Calculated properties

| crystal | symmetry | functional | band gap by QSGW with the vertex [eV] | least direct gap by QSGW with the vertex [eV] |
|---|---|---|---|---|
| CsK3Ge9 | I4mm, No. 107 | QSGW with the vertex | 2.09 | 2.21 |